Computed values

HSE06 run on Sc4Se5S (Fdd2) (remark: doubtful: it includes the strain energy of another functional's geometry) finished: ΔE_mix vs. Fddd Sc2S3 and Fddd Sc2Se3 = 3.038 meV/atom